Calculated properties

DFT-HSE06 predicts that the zirconium tin oxide ZrSnO3 (space group R-3) has a net magnetization of 0.00 μB per atom.
r²SCAN+U predicts that the tantalum molybdenum oxide TaMoO4 (space group P2/c) has a largest atom-resolved magnetic moment of 1.75 Bohr magnetons, a μ_0M_s of 0.00 T and an energy gain of the FM state over the most stable alternative spin configuration of -66 meV per magnetic atom.